Calculated properties

r2SCAN predicts that orthorhombic Sn₃InAg₄Au₂ [Amm2] has a density of 10.16 g/cm³, a mean distance to the nearest neighbour of 2.888 Å, a lattice constant a of 4.690 Å, a lattice constant b of 4.679 Å, a lattice constant c of 19.31 Å and a mean distance from In to its 10 nearest neighbours of 3.243 Å.

PBEsol gives monoclinic SnBa₄Si₂Ge₉ [Cm] a density of 6.031 g/cm³, a mean distance to the nearest neighbour of 2.745 Å, a lattice constant a of 10.84 Å, a lattice constant b of 10.95 Å, a lattice constant c of 8.367 Å and a β of the conventional cell of 130.2 °.

r2SCAN gives Mg4Hf3ZrRh4Ga4 [P-43m] a density of 8.776 g/cm³, a mean distance to the nearest neighbour of 2.774 Å, a lattice constant a of 6.444 Å, a mean distance from Hf to its 8 nearest neighbours of 2.781 Å and a mean distance from Zr to its 8 nearest neighbours of 2.821 Å.

r2SCAN gives monoclinic Cu₈V₃Nb [C2/m] a density of 8.393 g/cm³, a mean distance to the nearest neighbour of 2.458 Å, a lattice constant a of 8.416 Å, a lattice constant b of 7.662 Å, a lattice constant c of 4.643 Å and a β of the conventional cell of 94.60 °.